Compound; Space group; Method; Mean electron mass [electron masses]
SrGa2Se4; Cccm; GGA-PBEsol; 0.34